{"formula": "La3Tl3Se2STe3", "sg": "Cm, monoclinic", "xc": "rVV10", "remark": "doubtful: it includes the strain energy of another functional's geometry", "energy of mixing ΔE_mix (reference states: LaTlSeTe and LaTlSTe, both in space group R3m) [meV atom⁻¹]": 0.448}